First-principles data

Task: estimate the PBEsol result for Co substituting for V (12-fold site) in V5Se4 (I4/m) (1 in 15).
Answer: a-axis length 9.107 Å, lattice parameter c 3.314 Å, average distance from the dopant site to its 12 nearest neighbors 2.619 Å and relative change in volume per atom -0.382 %